crystal & symmetry & functional & remark & computed energy band gap [eV] \\
\hline
tetragonal EuIrSi3 & I4mm & r2SCAN meta-GGA & - & 0.00 \\
Ba5Ho8Mn4O21 & I4/m & r2SCAN+U & 4f levels left out & 2.41 \\
monoclinic AgSe2 & C2/m & HSE06 hybrid DFT & - & 0.00 \\
tetragonal Zr5Fe4Pd & P4/mmm & r2SCAN meta-GGA & - & 0.00 \\
triclinic C22H32S4 & P-1 & HSE06 hybrid DFT & - & 2.56 \\
tetragonal BaPt2Si4 & I4/mmm & r2SCAN meta-GGA & - & 0.00 \\
rhombohedral YTaC2 & R-3m & r2SCAN meta-GGA & - & 0.00 \\
K2MnO4 & Pnma & r2SCAN+U & - & 0.27 \\